Calculated properties

HSE06 predicts that a sheet of In3GaSe3S (+0.75% biaxial strain in its plane) has an E_vac − E_CBM of 4.28 eV.
optB88-vdW gives GePtS₂Se₂ [P3m1] (ε_biax = -3% in the (0001) plane) a calculated energy gap of 0.00 eV.